Simulation summary

With PBE+D3(BJ), we obtain for arsenic(III) sulfide (C2/m) (remark: without LO-TO splitting) a highest zone-center phonon of 338 cm-1. With DFT (PBEsol), we obtain for NiPtGe (Pm) a density of states within about 0.2 eV of the Fermi level of 0.271 states/eV per atom. Calculations on PtW (Pmma) with DFT (PBE) yield a density of states within about 0.2 eV of the Fermi level of 0.668 states/eV per atom, a mean Fermi velocity of 3.886 10⁵ m/s, a shear modulus (Hill average) of 148.4 GPa, a Young's modulus (Hill average) of 382.2 GPa, a Poisson's ratio (Hill average) of 0.287 and a longitudinal speed of sound in a polycrystal of 4.958 km/s. Calculations on Li2TlAl (Fm-3m) with DFT (PBE) yield a density of 5.575 g/cm³, a mean distance to the nearest neighbour of 2.873 Å, a lattice constant a of 6.636 Å and a mean distance from the Tl site to its 8 nearest neighbours of 2.873 Å.